First-principles data

1. AlN(0001) with its top Al layer fully capped by NH₂ and NH₃ in a 3:1 ratio, surface N atom (bonded to 3 H and Al; donating 2 H bonds to N, donating an H bond to O; 0.1 Å below the adsorbate-free surface's top heavy atom) beside reacted HCOOH (split into CHO2 (with no bond to the surface) and H (on N)), adsorbed at a surface density of 1.00 × 10¹⁴ per cm²: r²SCAN ΔSCF on r²SCAN+rVV10 geometries (remark: its lab check passed, but had no case like this; the slab has an unscreened polarization field; other products may be lower) ΔBE_final(N 1s) vs. substrate peak 1.19 eV